{"compound": "bare β-Mo2N(001)", "system": "ordered monolayer of the amine C4H11N (R-NH2 → RNH2*, R = butyl), 5.54 molecules per nm², 1 per cell", "method": "r2SCAN+rVV10 on rev-vdW-DF2 geometries", "remark": "this kind of calculation missed its lab check; r2SCAN+rVV10's magnetism here may be an artefact; such changes were mostly too negative", "change in work function on coating [eV]": -2.53}